Simulation summary

Formula, System, Method, Remark, Reaction energy of the ligand's uptake [eV]
GaF3(01-12) with one added GaF3 unit, "reaction Ga(CH3)* + F* + Al(CH3)3(g) → Ga(CH3)2* + AlF(CH3)2(g) at the added Ga atom (originally bonded to 6 F), 2.01 nm² cell", rev-vdW-DF2//r2SCAN+rVV10, not checked against measurements; a state may be metastable, -1.13